Computed values

Within DFT-r2SCAN, C on O's site next to La on Zr's site in monoclinic ZrO2 (space group P21/c) is found to have a metastable (4+/3+) transition level above the valence band of 1.29 eV, a metastable (3+/2+) triple donor level above the valence band of 2.28 eV, a metastable (2+/+) double donor level above the valence band of 2.28 eV, a metastable (+/0) donor level above the valence band of 2.19 eV, a metastable (−/2−) double acceptor level above the valence band of 3.02 eV and a metastable (2−/3−) triple acceptor level above the valence band of 2.69 eV.